{"compound": "GeN₈Si₂Sn₃", "space_group": "Pm", "method": "DFT-PBEsol", "remark": "doubtful", "formation energy [eV per atom]": -0.28}
{"compound": "AuCuPd₂Sn₂", "space_group": "P3̄m1", "system": "at 10 GPa", "method": "DFT (r2SCAN)", "density of states within about 0.2 eV of the Fermi level [states/eV per atom]": 0.236}
{"compound": "purple plague (Al₂Au)", "space_group": "Fm3̄m", "method": "DFT (r2SCAN)", "theoretical band gap [eV]": 0.00, "observed": "band gap = 0 eV (a metal, no gap)"}
{"compound": "Heusler TiRu2Al", "space_group": "Fm-3m", "method": "PBE+SOC", "theoretical band gap [eV]": 0.00}